DFT results

InAl2P2Sb (No. 8); MS-B86bl; calculated energy band gap: 1.36 eV
Ga3AlBAs5 (No. 44); PET-OMAD-S (machine-learned potential); ΔHf: -0.17 eV per atom